DFT results

[transition-state theory on ωB97M-V//r2SCAN+rVV10] a-SiO2 with a surface OH coverage of 4.1 per nm², reaction O-H* + MoO2Cl2 → O-MoO2Cl* + HCl at a full inhibitor layer of HCOOH (bound by HCOOH + OH* → CHO2* + H2O; 4.1 per nm²), less one molecule per cell,, A = 1.45 nm², P = 10 Pa (remark: not checked against measurements; one patch of a glass that a learned potential made; the slab has a lower form; with estimated vibrations): Arrhenius activation energy of the reaction from the adsorbed state at 400 °C = 1.34 eV, decadic logarithm of the rate coefficient in s⁻¹ for reaction out of the adsorbed state at 400 °C = 3.2, log10 of the backward rate constant (s⁻¹) at 400 °C = 9.0, Arrhenius activation energy for desorption of the gaseous product at 400 °C = 0.36 eV, log10(k_des/s⁻¹) of the gaseous product at 400 °C = 13.1, log10 of the reactive uptake coefficient at 400 °C = -6.9